First-principles data

alpha-cristobalite SiO₂ (101) surface carrying 4.9 × 10¹⁴ single silanols/cm², loss peak (mostly the O-H stretch of OH bonded to Ta; the lower in wavenumber of 2 such) in the infrared difference spectrum (after less before, reacting groups only, field normal to the surface, 20 cm-1 line width) of the step Ta-O-H* + HfCl4 → Ta-O-HfCl3* + HCl (earlier: TaCl5 binds at O-H and loses Cl as HCl, then H2O replaces the grafted group's Cl with OH, releasing HCl (four times)), cell area 1.6 nm²
functional: r2SCAN+rVV10
remark: not checked against measurements; the product may have lower forms
infrared (IR) absorption intensity lost per simulation cell, as for one line of the same height: 14 km/mol